B3LYP run on TlCu12Al11Te12S12 [P1] finished: volume = 24.2 Å3/atom
r²SCAN run on HfLa₄N₅ [R3̄m, No. 166] finished: volume = 16.8 Å3/atom